hybrid DFT (HSE06) run on 4H-SiC (P63mc, No. 186), silicon vacancy next to oxygen in an interstitial position, on the quasi-cubic site of Si, net spin 1 μB at charge -1 and 0 μB at charge -2, in a metastable form at charge -1 (remark: the same atoms are lower as another defect) finished: configuration coordinate displacement ΔQ for the -1/-2 transition = 0.78 amu^½ Å, largest atomic displacement between the -1 and -2 charge states = 0.07 Å
hybrid DFT (HSE06) run on α-Al2O3, platinum at the aluminum position, net spin 1 μB at charge +2 and 0 μB at charge +1 finished: configuration coordinate displacement ΔQ for the +2/+1 transition = 1.09 amu^½ Å, largest atomic displacement between the +2 and +1 charge states = 0.13 Å
DD-r2SCAN run on diamond cubic Si (Fd-3m), Ge on Si's site next to Zn on Si's site, net spin 1 μB at charge -1 and 0 μB at charge -2 finished: configuration coordinate displacement ΔQ for the -1/-2 transition = 1.43 amu^½ Å, largest atomic displacement between the -1 and -2 charge states = 0.09 Å
hybrid DFT (HSE06) run on InGaZnO4 (P2/m, No. 10), tin at the gallium position next to antisite zinc on the gallium sublattice, with its cations ordered, net spin 1 μB at charge +1 and 0 μB at charge 0 finished: configuration coordinate displacement ΔQ for the +1/0 transition = 3.00 amu^½ Å, largest atomic displacement between the +1 and 0 charge states = 0.17 Å